First-principles data

crystal	system	method	shortest Mg-Mg distance [Å]	shortest Mg-Ru distance [Å]	Bader charge of the Mg solute [e]	expansion normal to the boundary, relative to the clean one [Å]
Mg at the (10-13)[1-210] symmetric tilt grain boundary in hcp Ru	substituting for Ru, 4.5 solute atoms per nm²	r2SCAN meta-GGA	2.70	2.78	1.57	0.11